S2 Sn1, sheet / PBEsol / ionisation energy: 6.75 eV
Co3PdGeSi3 (Pm) / PET-OMat-S (machine-learned potential) / Voigt–Reuss–Hill shear modulus: 74.43 GPa / Young's modulus E in the Hill approximation: 194.6 GPa / polycrystalline Poisson's ratio ν (Hill average): 0.307 / vL (polycrystal): 6.155 km/s / speed of sound (shear waves, polycrystal): 3.248 km/s / θD^el: 460.4 K
Lu1 Ni3 P4 Rh3 (No. 187) / PBE / lattice parameter along the a axis: 6.953 Å / lattice parameter c: 3.529 Å
Mo3 Re1 S4 Se4 (No. 6), +2.4% biaxial strain in the (001) plane / LDA / mean density of states in a window of roughly ±0.4 eV centred on EF: 0.288 states/eV per atom